Simulation summary

| formula | symmetry | system | method | remark | equilibrium activation energy of diffusion by Ni vacancies, from its most stable site (Ni-rich) [eV] | equilibrium activation energy of diffusion by Ni vacancies, from its most stable site (Al-rich) [eV] |
|---|---|---|---|---|---|---|
| NiAl (nickel monoaluminide) | #221 | Ag impurity, chemical-potential range limited by precipitation of the pure elements or by vacancies forming spontaneously, without other compounds as competing phases | optB86b-vdW on r²SCAN geometries | the same calculation in r2SCAN missed its lab check; this route is in doubt | 4.77 | 2.41 |